DFT results

AgLiTaNbO6 (R3) | PBE (remark: doubtful) | direction-averaged hole mass mh (harmonic mean) 1.837 m_0
InGa5P6 (P3m1), [1-100]–[11-20] shear strain: +3.6% | r2SCAN | direction-averaged hole mass mh (harmonic mean) 0.341 m_0 | strain energy Es 4.517 meV atom⁻¹ | tangential stress 1.886 GPa
cubic SrZrO3 (Pm-3m), (111) biaxial strain, ε = +1% | TPSS | direction-averaged hole mass mh (harmonic mean) 1.262 m_0
Ba3ZrTi2O9 (Pmm2), under 6 GPa | PBE (remark: doubtful) | direction-averaged hole mass mh (harmonic mean) 1.199 m_0
Rb2TaNbO6 (Fm-3m) | PBEsol (remark: doubtful) | direction-averaged hole mass mh (harmonic mean) 1.409 m_0
TaVS5 (Pmn2_1) | PBE | direction-averaged hole mass mh (harmonic mean) 1.143 m_0
SnSiO4 (P2_1), -1.5% uniaxial deformation along [001] | PBE (remark: doubtful) | direction-averaged hole mass mh (harmonic mean) 4.568 m_0
HfZr3O8 (Pmmm) | PW91 | direction-averaged hole mass mh (harmonic mean) 2.012 m_0